DFT results

* Ni5Hf (space group Cmmm, No. 65), (100)-plane biaxial strain: +3%, cell clamped out of plane: HISS calculated band gap 0.0 eV
* Sn3Ag2 (space group P-3m1, No. 164): HSEsol calculated band gap 0.0 eV
* Al3V4 (space group I4/mmm, No. 139): DFT (LDA) calculated band gap 0.0 eV
* Ga2Tl2S3Se (space group R3m, No. 160): DFT (LDA) (remark: doubtful: the gap is so narrow that the bands may be crossed or inverted) calculated band gap 0.1 eV
* PbLiCa (space group I4/mmm, No. 139): hybrid DFT (HSE06) calculated band gap 0.0 eV
* ordered Ge0.125Si0.875 (space group P-4m2, No. 115), under biaxial strain of +4.5% in the (001) plane: hybrid DFT (HSE06) calculated band gap 0.3 eV
* TiAg4Se4 (space group I-42m, No. 121): DFT (LDA) calculated band gap 0.8 eV
* InCu2BS4 (space group I-4, No. 82): CAM-B3LYP calculated band gap 5.3 eV